Computed values

At the HSE06 on r²SCAN+rVV10 geometries level, a free-standing (001) slab of tetragonal (P42/nmc) ZrO2 with 2 cation layers (indexed on a 3.6 × 3.6 × 5.2 Å cell, with 2 H2O taken up on each face per 26 Å² cell) (remark: not checked against measurements) shows an E(parent bulk) − E(monoclinic P21/c bulk) of 95.3 meV per cation.
At the r²SCAN+rVV10 level, the etch step PF3(g) → F (on 2 Mg) + PF2 (on 2 Mg and 1 O) (PF3 breaking its P-F bond) on clean MgO(100) surface (1.41 nm² cell) (remark: the saddle covers only a later part of the step; the saddle may be that of another motion; so low a frequency is only rough) shows a lower-bound value of the transition structure's imaginary frequency of 89 1/cm.
According to RPBE//rev-vdW-DF2, the reaction Ti(N(CH3)2)N* → Ti(N(CH3)2)* + N* on N/Ti-terminated TiN(100) (remark: this method puts whole depositions too far uphill) has a reaction energy with each species adsorbed separately of 3.11 eV.
At the B2GP-PLYP-D3(BJ)//ωB97X-D3(BJ) level, the gas-phase dissociative electron attachment e⁻ + As(OEt)3 → As(OEt)2 + OEt⁻ (remark: not checked against measurements) shows a 0 K thermochemical limit for the reaction of 1.72 eV.
At the transition-state theory on optB88-vdW//r²SCAN+rVV10 level, tricarbonyl(2,3-dimethylbutadiene)ruthenium adsorbed on a full inhibitor layer of butylphosphonic acid (bound by BuPO3H2 → PC4H10O3* + ½ H2; 5.4 per nm²) on bare Cu(111) (1.48 nm² cell) (remark: not checked against measurements; with estimated vibrations) shows a 150 °C rate constant for desorption as the intact molecule, as log10(k/s⁻¹) of 12.7.
According to r²SCAN ΔSCF on r²SCAN+rVV10 geometries, an Al atom (in C2H6Al; bonded to 2 C, and to 2 O of the surface) of reacted AlMe3 (split into C2H6Al (on Hf and O) and CH3 (on Hf)) on bare monoclinic HfO2(001) (coverage 0.95 per nm²) (remark: its lab check passed, but had no case like this; the surface is metastable, as it has a lower form; its calibration, in a metal, may not carry over; other products may be lower) has an Al 2p3/2 core-level binding energy (CLBE, from the surface's pre-adsorption vacuum level, aligned to one measured peak) of 78.83 eV.
According to ωB97M-V//ωB97X-D3(BJ), the gas-phase dissociation MoOCl(OtBu)⁻ → MoOCl + OtBu⁻ (remark: not checked against measurements) has an energy change on dissociation at 0 K of 4.07 eV.
At the PBE0-D3(BJ)//ωB97X-D3(BJ) level, gaseous CF3CF2CHF2 (name: 1,1,1,2,2,3,3-heptafluoropropane) shows a vertical ionization potential of 12.61 eV and an adiabatic ionization potential of 11.54 eV.
According to r²SCAN+rVV10, orthorhombic Pca2_1 Hf0.5Zr0.5O2 with Y and Ge on 6.25% and 3.12% of the cation sites and compensating V_O on 1.56% of the O sites (stress-free, one quasi-random Zr15Hf14Y2GeO63 cell, single domain, axis 1 the long one and 3 along the polarization as counted from fluorite) (remark: not checked against measurements) has a piezoelectric stress constant e31 of -1.28 C/m², a piezoelectric stress constant e32 of -1.40 C/m², a piezoelectric stress constant e15 of -0.08 C/m² and a piezoelectric stress constant e24 of 0.68 C/m².
According to transition-state theory on optB88-vdW//r²SCAN+rVV10, the reaction O-H* + Ru(chd)(CO)3 → O-Ru(CO)3(chd·H)* (Ru(chd)(CO)3 = tricarbonyl(1,3-cyclohexadiene)ruthenium) at a full inhibitor layer of trimethoxy(propyl)silane (bound by Si(nPr)(OMe)3 + H* → SiC5H13O2* + CH4O; 2.8 per nm²) on amorphous SiO2 with 4.1 OH per nm² (1.45 nm² cell, gas at 10 Pa) (remark: not checked against measurements; from a constrained structure, not a true saddle; one patch of a glass that a learned potential made; the final products' energy is unknown; the slab has a lower form; with estimated vibrations) has a common logarithm of the net per-site reaction rate in s⁻¹ at 150 °C, competition from other reactions ignored of -63.1, a common logarithm of the net per-site reaction rate in s⁻¹ at 250 °C, competition from other reactions ignored of -51.4 and a common logarithm of the net per-site reaction rate in s⁻¹ at 350 °C, competition from other reactions ignored of -43.4.
At the LC-ωPBE level, a dangling bond on an As atom back-bonded to one As, one Ga and one In, near the interface between Al2O3 and In0.5Ga0.5As(001) terminated by As (1.4 Å into the In0.5Ga0.5As from interface 2, the lower As-terminated (001) face of In0.5Ga0.5As against Al2O3, total charge 0, reaction: among the atoms of As• + HF, a step that breaks As-H and forms As-H) (remark: one path at one site in one model; a more direct path may be much lower; the dangling bond's spin starts on another atom; more than one step, with one saddle converged; the products have a lower arrangement; not checked against measurements) shows a reverse reaction barrier of 2.88 eV.
According to DFT (LDA), wurtzite GaN doped with 16.7% Gd on the cation sites ((0001) film at +3% biaxial strain, one quasi-random Ga40Gd8N48 cell) (remark: the same calculation in r2SCAN+rVV10 missed its lab check) has an ε∞ (E ⊥ c) of 6.50 and a high-frequency relative permittivity ε∞ along c of 6.46.